HISS run on cubic yttrium oxide, Bi incorporated on the Y sublattice, on the Y site with 6 O neighbours at a mean 2.28 Å, net spin 1 μB at charge -1 and 0 μB at charge -2, in a metastable form at charge -2 (remark: one charge is never the lowest (negative U); such values missed their lab check) finished: ΔE_rel at q = -1, initial geometry q = -2 = 1.33 eV, Huang–Rhys factor S for relaxation in charge state -1 from the geometry of charge state -2 = 79, ħΩ (charge -1, -1/-2 configuration coordinate) = 14 meV, ΔE_rel at q = -2, initial geometry q = -1 = 1.39 eV, Huang–Rhys factor S for relaxation in charge state -2 from the geometry of charge state -1 = 74, ħΩ (charge -2, -1/-2 configuration coordinate) = 16 meV
G0W0@ωB97X-D3(BJ)//ωB97X-D3(BJ) run on gaseous Te(CF3)Cl, name: chloro(trifluoromethyl)tellurium finished: EB of occupied level 1 (numbered from the HOMO, degenerate levels grouped) = 9.1 eV
r2SCAN run on amorphous multicomponent oxide with In, Ga and Zn cations in a mole ratio of 1:1:2, O atom (bonded to 2 Ga and 1 Zn; 3.11 Å from the defect) at an O vacancy with one H 2.2 Å away (charge -1; as H on metal; the missing O was bonded to 2 Ga and 1 Zn; the metals nearest to the vacant site are Ga at 1.6 Å, Zn at 1.7 Å, Ga at 2.7 Å, Zn at 3.1 Å and Zn at 3.2 Å) (remark: such values missed their lab check; a learned potential made the glass; metals trap two of the electrons, and in HSE06 such forms are almost never as stable as charge +1; includes a lasting rearrangement of the glass) finished: ¹⁷O C_Q = 4.12 MHz, asymmetry ηQ of the quadrupole coupling tensor = 0.46
HSE06 on r2SCAN geometries run on amorphous Ga-Zn-O with Ga:Zn = 1:2, Ga atom (bonded to 4 O; 3.93 Å from the defect) at an O vacancy (charge +2; the missing O was bonded to 1 Ga and 2 Zn; nearest metals Zn at 2.0 Å, Ga at 2.0 Å, Zn at 2.2 Å, Ga at 3.2 Å and Zn at 3.2 Å) (remark: such values missed their lab check; a learned potential made the glass; includes a lasting rearrangement of the glass; the sign means little, as η is near 1) finished: ⁷¹Ga QCC (C_Q) = 9.9 MHz
r2SCAN ΔSCF run on amorphous multicomponent oxide with In, Ga and Zn cations in a mole ratio of 3:1:1, O atom (neighbours Zn at 1.93 Å (which has 4 O), In at 2.10 Å (5 O), In at 2.18 Å (6 O), In at 2.22 Å (6 O)), defect-free, quenched sample 5 (remark: not checked against measurements; a learned potential made the glass) finished: O 1s binding energy relative to the average for oxygen in the defect-free film = 0.24 eV
r2SCAN+rVV10 run on β-Si₃N₄(0001), surface coverage 6.0 NH₂ nm⁻² and 6.0 NH nm⁻², reaction N-H* + MnCp2 → N-Mn(C5H5)* + CpH (first ligand exchange), 1.50 nm² cell finished: new Mn-N bond length in the product = 1.90 Å
LDA on PBEsol geometries run on tantalum (Ta) (Im3̄m), gallium atoms randomly occupying tantalum lattice sites, 12.0 per 100 lattice sites finished: density of states at the Fermi level = 0.99 states/(eV atom)
RPBE on r2SCAN geometries run on substitutional Bi on the Mo site in amorphous Mo₂C, mean over sites (remark: not checked against measurements; a learned potential made the glass; some hops end in hardly any well; some hops differ from the host atom's; only 2 sites gave a value; sites were chosen for an easy hop of the host's atom) finished: activation energy offset from molybdenum self-diffusion by vacancy hopping (migration energy difference minus vacancy binding energy) = -1.45 eV
LDA run on Mg-doped wurtzite BeO with Mg on 4.17% of cation sites, stress-free, one quasi-random Be46Mg2O48 cell, uniform polarization reversal through the layered hexagonal structure (remark: not checked against measurements) finished: energy barrier to polarisation reversal, ΔEb = 321.4 meV per formula unit, energy of the switched state relative to the initial state, with the dopant sites unchanged = 0.0 meV per formula unit
HSE06 (partly with r2SCAN force constants) + T-matrix and Boltzmann transport run on bixbyite indium oxide, P incorporated on the O sublattice, charge +3, P relaxed off the site, like an interstitial beside a vacancy, no free-carrier scattering, 1e20 defects/cm³ (remark: the same calculation in r2SCAN missed its lab check on dopants that give free carriers; the defect's scattering is probably a little low) finished: average defect scattering rate of 0.5 THz phonons from the force-constant difference alone = 0.30 ns⁻¹, average defect scattering rate of 1 THz phonons from the force-constant difference alone = 5.8 ns⁻¹, average defect scattering rate of 1.5 THz phonons from the force-constant difference alone = 50 ns⁻¹, average defect scattering rate of 2 THz phonons from the force-constant difference alone = 200 ns⁻¹, average defect scattering rate of 3 THz phonons from the force-constant difference alone = 180 ns⁻¹, average defect scattering rate of 4 THz phonons from the force-constant difference alone = 170 ns⁻¹
r2SCAN ΔSCF on r2SCAN+rVV10 geometries run on bare InP(110), Cl atom (in Cl5Si2; bonded to Si; one of 5 alike) of reacted Si2Cl6 (split into Cl5Si2 (on P) and Cl (on In)), coverage 0.68 per nm² (remark: its lab check passed, but had no case like this; other products may be lower) finished: Cl 2p3/2 core-level binding energy (CLBE, from the surface's pre-adsorption vacuum level, aligned to one measured peak) = 204.91 eV
r2SCAN on r2SCAN+rVV10 geometries run on F-terminated Si(111) (one F per top-layer Si atom), surface F atom (bonded to Si, and to Zr of the adsorbate; level with the adsorbate-free surface's top heavy atom) beside reacted ZrCl4 (split into Cl3FZr (with F from the slab, on F) and Cl (on Si)), coverage 0.87 per nm² (remark: an idealized termination; other products may be lower) finished: Bader charge on F in the ground state = -0.87 e, F Bader charge (core-hole state, incl. hole charge) = -0.09 e
ωB97M-V/SMD//B3LYP-D4 with no outer waters run on the aqueous conversion of [TaO(C7H4O3)(OH)2(H2O)]⁻ (distorted octahedral, singlet, ligand bound by 1 carboxyl O and 1 phenolic O) to [TaO(C7H4O3)(OH)2]⁻ (square pyramidal, singlet, ligand bound by 1 carboxyl O and 1 phenolic O), balanced by liquid water; ligand, in any protonation state: salicylate (remark: not checked against measurements) finished: standard free energy change ΔG° at 25 °C = 8.4 kJ/mol
r2SCAN run on near-interface H_i at the Al₀.₂₅Ga₀.₇₅N(0001)/Al₂O₃ interface, 2.4 Å into the Al0.25Ga0.75N from interface 2, the N face, (000-1), of Al0.25Ga0.75N against Al2O3, bonded to 1 N at charge +1, bonded to 2 Al + 1 Ga at charge -1, Fermi level at the VBM of Al0.25Ga0.75N, against H2 molecules (remark: one site in one model; not checked against measurements) finished: defect formation energy E_f for q = +1 = -1.04 eV, defect formation energy E_f for q = 0 = 2.84 eV, defect formation energy E_f for q = -1 = 4.24 eV
r2SCAN run on wurtzite ZnO doped with Y (4.17% of cation sites), charge-compensated by cation vacancies (2.08% of cation sites), stress-free, one quasi-random Zn45Y2O48 cell, uniform polarization reversal through the layered hexagonal structure (remark: not checked against measurements; includes an atom's hop to another site) finished: energy barrier to polarisation reversal, ΔEb = 122.4 meV per formula unit, energy of the switched state relative to the initial state, with the dopant sites unchanged = 2.8 meV per formula unit
transition-state theory on PBEsol with r2SCAN+rVV10's prefactor run on single In adatom at a type-A step edge (square microfacet) of Cu(111) (remark: the same calculation in r2SCAN+rVV10 missed its lab check on barriers) finished: hop-over (roll-over) step-descent rate per path at 25 °C = 1.7e+07 s⁻¹, hop-over (roll-over) step-descent rate per path at 100 °C = 1.5e+08 s⁻¹, hop-over (roll-over) step-descent rate per path at 250 °C = 1.8e+09 s⁻¹, hop-over (roll-over) step-descent rate per path at 400 °C = 7e+09 s⁻¹